Calculated properties

With r²SCAN, we obtain for ZrCu₂Ga (space group No. 225) (-1.5% strain applied along the [111] axis) (remark: without LO-TO splitting) a top optical phonon of 219 cm-1.